Computed values

According to PBE0-1/3, Li2MgGeS4 (I-4, No. 82) has a calculated widest gap near the Fermi level of 5.431 eV and a calculated gap between filled and empty levels of 5.431 eV.

At the RS-DDH level, the neutral Cu vacancy in CuGaSiO4 (I212121, No. 24) (28-site supercell) shows a calculated widest gap near the Fermi level of 1.864 eV, a calculated gap between filled and empty levels of 0.000 eV, a net spin moment of the cell of 1 μB and a largest spin moment on one atom of 0.504 μB.

At the optB88-vdW level, a Sb-on-Sn substitution (site 2 of 2) in ordered Sn0.375Si0.625 (I-42m, No. 121) (1 in every 15 substituted) shows a calculated widest gap near the Fermi level of 0.465 eV and a calculated gap between filled and empty levels of 0.000 eV.

According to DSH, a neutral Se vacancy (site 2 of 2) in AuGaSe2 (Cc) (32-atom cell) has a calculated widest gap near the Fermi level of 1.581 eV and a calculated gap between filled and empty levels of 1.581 eV.

At the r2SCAN+rVV10 level, ordered GeSe0.75Te0.25 (Pm, No. 6) shows a calculated widest gap near the Fermi level of 0.754 eV and a calculated gap between filled and empty levels of 0.754 eV.

At the HSE06 level, the cesium sodium copper phosphide CsNaCuP (P21/m, No. 11) shows a calculated widest gap near the Fermi level of 1.373 eV and a calculated gap between filled and empty levels of 1.373 eV.

At the GAM level, Cd2SSe (Cm) shows a calculated widest gap near the Fermi level of 1.066 eV and a calculated gap between filled and empty levels of 1.066 eV.

According to PBEsol+D3, ordered In0.2Al0.8P (Cm, No. 8) has a calculated widest gap near the Fermi level of 1.448 eV and a calculated gap between filled and empty levels of 1.448 eV.